When a neutral missing Se atom in 2H-tungsten diselenide (24-atom simulation cell, Se-rich chemical potentials) is calculated with DFT (PBE) (remark: doubtful: it includes the strain energy of another functional's geometry), the defect formation energy is 2.67 eV.
We ran PET-OMAD-S (machine-learned potential) on a neutral B vacancy in Re7B3 (P63mc) (40-atom cell, B-rich) and found that its defect formation energy is 1.32 eV.
When neutral antisite Al on the Sc sublattice (site 1 of 2) in ordered Sc$_{0.6}$Al$_{0.4}$N (C2/m, monoclinic) (pure-element reservoirs, 30-atom supercell) is calculated with DFT (PBEsol), the defect formation energy is 1.65 eV.
When a neutral O vacancy (site 1 of 3) in Al2O3 (R3m) (35-atom cell, O-rich) is calculated with MACE-MPA-0 (machine-learned potential), the defect formation energy is 6.12 eV.